Computed values

r2SCAN meta-GGA run on Ca5Pd6Ge6 in Im-3m finished: Tc (μ* = 0.10) = 0.00 K, Tc (μ* = 0.16) = 0.00 K
r2SCAN meta-GGA run on TiNi2Cu in Pmmn finished: Tc (μ* = 0.10) = 0.00 K, Tc (μ* = 0.16) = 0.00 K
r2SCAN meta-GGA run on Hf4AlAs in I422 finished: Tc (μ* = 0.10) = 0.00 K, Tc (μ* = 0.16) = 0.00 K
r2SCAN meta-GGA run on trigonal Zr3CN2 in #164 finished: Tc (μ* = 0.10) = 11 K, Tc (μ* = 0.16) = 5.3 K
r2SCAN meta-GGA run on β-LiAg in #221 finished: Tc (μ* = 0.10) = 0.34 K, Tc (μ* = 0.16) = 0.00 K
PBEsol + spin-orbit coupling run on D03 TaW3 finished: Tc (μ* = 0.10) = 0.00 K, Tc (μ* = 0.16) = 0.00 K
r2SCAN meta-GGA run on Ti2BN in Cmcm finished: Tc (μ* = 0.10) = 0.93 K, Tc (μ* = 0.16) = 0.00 K
r2SCAN meta-GGA run on hexagonal CaGaSn in #194 finished: Tc (μ* = 0.10) = 0.00 K, Tc (μ* = 0.16) = 0.00 K
PBEsol + spin-orbit coupling run on stumpflite (PtSb) finished: Tc (μ* = 0.10) = 2.2 K, Tc (μ* = 0.16) = 1.0 K
PBEsol + spin-orbit coupling run on tetragonal LaSbTe in #129 finished: Tc (μ* = 0.10) = 0.35 K, Tc (μ* = 0.16) = 0.00 K
r2SCAN meta-GGA run on Li in Fm-3m finished: Tc (μ* = 0.10) = 0.47 K, Tc (μ* = 0.16) = 0.00 K
r2SCAN meta-GGA run on cubic TiBe in #221 finished: Tc (μ* = 0.10) = 0.00 K, Tc (μ* = 0.16) = 0.00 K
r2SCAN meta-GGA run on orthorhombic SrAg2InGa in #44 finished: Tc (μ* = 0.10) = 0.38 K, Tc (μ* = 0.16) = 0.00 K
r2SCAN meta-GGA run on tetragonal Zr2Sb in #139 finished: Tc (μ* = 0.10) = 0.68 K, Tc (μ* = 0.16) = 0.11 K
r2SCAN meta-GGA run on orthorhombic Y8Si11 in #44 finished: Tc (μ* = 0.10) = 0.39 K, Tc (μ* = 0.16) = 0.00 K
r2SCAN meta-GGA run on tetragonal ScIr2In in #123 finished: Tc (μ* = 0.10) = 0.00 K, Tc (μ* = 0.16) = 0.00 K
r2SCAN meta-GGA run on Hf2C in Fd-3m finished: Tc (μ* = 0.10) = 0.00 K, Tc (μ* = 0.16) = 0.00 K
r2SCAN meta-GGA run on full-Heusler ScNi2Sn finished: Tc (μ* = 0.10) = 1.5 K, Tc (μ* = 0.16) = 0.43 K
r2SCAN meta-GGA run on B2 ScCu in #221 finished: Tc (μ* = 0.10) = 1.2 K, Tc (μ* = 0.16) = 0.33 K
PBEsol + spin-orbit coupling run on TiSb2 in I4/mcm finished: Tc (μ* = 0.10) = 0.00 K, Tc (μ* = 0.16) = 0.00 K
r2SCAN meta-GGA run on Ti3GeN in Cmcm finished: Tc (μ* = 0.10) = 0.29 K, Tc (μ* = 0.16) = 0.00 K
PBEsol + spin-orbit coupling run on cubic Sc3SnB in #221 finished: Tc (μ* = 0.10) = 0.00 K, Tc (μ* = 0.16) = 0.00 K
r2SCAN meta-GGA run on orthorhombic Ca2Pt2Cd in #71 finished: Tc (μ* = 0.10) = 0.00 K, Tc (μ* = 0.16) = 0.00 K
r2SCAN meta-GGA run on orthorhombic HfGe2 (hafnium digermanide) in #63 finished: Tc (μ* = 0.10) = 0.22 K, Tc (μ* = 0.16) = 0.00 K
r2SCAN meta-GGA run on orthorhombic SrPd5Ge2 in #71 finished: Tc (μ* = 0.10) = 0.38 K, Tc (μ* = 0.16) = 0.00 K
r2SCAN meta-GGA run on cubic Mg8Rh4B in #227 finished: Tc (μ* = 0.10) = 0.62 K, Tc (μ* = 0.16) = 0.00 K
r2SCAN meta-GGA run on orthorhombic NbNiAs2 in #62 finished: Tc (μ* = 0.10) = 0.11 K, Tc (μ* = 0.16) = 0.00 K
PBEsol + spin-orbit coupling run on tetragonal Y2IrAl4Ge2 in #139 finished: Tc (μ* = 0.10) = 0.00 K, Tc (μ* = 0.16) = 0.00 K
PBEsol + spin-orbit coupling run on cubic Au3TiTe4 in #215 finished: Tc (μ* = 0.10) = 1.1 K, Tc (μ* = 0.16) = 0.41 K
r2SCAN meta-GGA run on tetragonal YScAu4 in #123 finished: Tc (μ* = 0.10) = 0.00 K, Tc (μ* = 0.16) = 0.00 K
r2SCAN meta-GGA run on tetragonal Mg2TiRh5B2 in #127 finished: Tc (μ* = 0.10) = 0.00 K, Tc (μ* = 0.16) = 0.00 K
r2SCAN meta-GGA run on tetragonal ZrNi4P2 in #136 finished: Tc (μ* = 0.10) = 1.2 K, Tc (μ* = 0.16) = 0.20 K